{"formula": "Ni3Pd2Pt3", "sg": "Pmmm", "xc": "r2SCAN meta-GGA", "net spin moment [μB/atom]": 0.6}
{"formula": "Na5Co2S4Br", "sg": "I4mm", "xc": "r2SCAN meta-GGA", "net spin moment [μB/atom]": 0.0}